Formula & Space group & Case & Method & Remark & Electron work function [eV] \\
\hline
(100)-oriented ZrWCoSi$_{2}$ surface & I$\bar{4}$m2, #119 & thickness t = 7.5 Å & PBEsol & - & 4.6 \\
Y$_{3}$Sb$_{2}$Te & - & slab cut parallel to the (10$\bar{1}$0) plane, approx. thickness: 11 Å, orientation: {211} (parent cubic basis) & PBEsol & - & 3.8 \\
(010)-oriented Pd$_{4}$BiAs$_{3}$ surface & Imm2, #44 & thickness t = 18.0 Å & r²SCAN & - & 5.1 \\
(001)-oriented FePt$_{2}$ surface & I4/mmm, #139 & thickness t = 11.3 Å & rVV10 & - & 5.4 \\
Hf3PtAl3Ge2 & P-62m & (10-10) surface, 17.6 Å film & HSE06 & - & 3.6 \\
TiNbVIr & - & slab cut parallel to the (110) plane, thickness ≈ 13 Å, Ru substituted for the outermost Ir & HSE06 & - & 4.4 \\
(010)-oriented Ta$_{3}$Mo surface & Immm, #71 & thickness t = 9.2 Å & TASK & - & 4.5 \\
(110)-oriented BaSrAgBi surface & F$\bar{4}$3m, #216 & thickness t = 5.7 Å & PBEsol & doubtful & 2.8 \\
(001)-oriented TiTa$_{2}$W$_{4}$ surface & C2/m, #12 & thickness t = 14.2 Å & optPBE-vdW & - & 4.3 \\
(110)-oriented Zr$_{3}$Fe$_{2}$Ir surface & P4/mmm, #123 & thickness t = 4.5 Å & LDA & - & 3.2 \\
(10$\bar{1}$1)-oriented Ta$_{3}$Nb$_{4}$Co$_{6}$ surface & R$\bar{3}$m, #166 & thickness t = 12.6 Å & r²SCAN & - & 4.2 \\
(001)-oriented GdFeO3-type bismuth manganese trioxide surface & - & thickness t = 10.8 Å & PBEsol & - & 4.3 \\
(10$\bar{1}$1)-oriented Zr$_{6}$Mn$_{7}$ surface & R$\bar{3}$m, #166 & thickness t = 4.2 Å & HISS & - & 3.3 \\
(010)-oriented HfAu$_{5}$ surface & Cmmm, #65 & thickness t = 6.0 Å & PBEsol & - & 5.1 \\
(0001)-oriented MnFe$_{2}$Ni$_{2}$ surface & R$\bar{3}$m, #166 & thickness t = 8.0 Å & BEEF-vdW & - & 4.7 \\
silicon monotelluride & R$\bar{3}$m, #166 & 2D sheet, 2L & LDA & doubtful & 4.1 \\